Computed values

[r2SCAN+rVV10] dicobalt hexacarbonyl tert-butylacetylene adsorbed on bare Ir(111), coverage 0.63 per nm², intact (remark: at best metastable, as a reacted form is lower in r2SCAN+rVV10): minimum C-Ir distance between adsorbate C and surface Ir = 2.04 Å, largest Co-C bond length change, adsorbed minus free molecule = 0.192 Å, largest C-H bond length change, adsorbed minus free molecule = 0.149 Å, largest C-C bond length change, adsorbed minus free molecule = 0.030 Å